Calculations on a Si atom (bonded to 4 O at 1.58 to 1.63 Å; 5.9 Å into the amorphous SiO2 from the interface) in a stack of SiO2 on (1-100) GaN with r2SCAN ΔSCF on HSE06 geometries (remark: atoms' shifts narrowly missed their lab check; one small model of the interface; the frozen core made Si's shifts 12% too large in test molecules) yield a Si 2p XPS peak shift towards higher binding energy from the average position inside the amorphous SiO2 of -0.04 eV. With RPBE//r2SCAN+rVV10, we obtain for the reaction H* + H* → H2(g) (recombinative desorption) at the two atoms of one dimer (Si-H and Si-H) on hydrogen-passivated silicon (001) 2×1 surface with one buried As atom just under the reaction site (2.36 nm² cell) (remark: r2SCAN+rVV10 missed its lab check on barriers; its electronic state is in doubt) a reverse barrier from the adsorbed products of 1.10 eV.